Simulation summary

Task: estimate the rev-vdW-DF2 result for HI on the Ni-terminated (100) surface of δ-Ni₂Si (axes b < a < c) bearing 6.7 I atoms per nm² (1.05 nm² cell).
Answer: shortest bond from adsorbate I to surface Ni 2.56 Å and I-H bond length within the adsorbate 1.71 Å